Simulation summary

- B2CPd2Y (I4/mmm): DFT (r2SCAN) Y c-axis RMS displacement at 298 K 0.095 Å, rms vibrational amplitude of yttrium in a direction perpendicular to c at 298 K 0.080 Å, Pd c-axis RMS displacement at 298 K 0.093 Å, rms vibrational amplitude of palladium in a direction perpendicular to c at 298 K 0.067 Å, B c-axis RMS displacement at 298 K 0.098 Å, rms vibrational amplitude of boron in a direction perpendicular to c at 298 K 0.091 Å
- Ag2Se3Si (Cc): r²SCAN + SOC intrinsic thermopower at 900 K -701 μV K⁻¹